Calculated properties

At the PBEsol on HSE06 geometries level, the Se_O defect in sapphire (aluminium oxide) (charge state +1, total spin 1/2, approximate point group C2) (remark: this charge is never the stable one) shows a spin population summed over all Al atoms of 0.06 electrons, a spin population summed over all O atoms of 0.41 electrons and a spin population summed over all Se atoms of 0.53 electrons.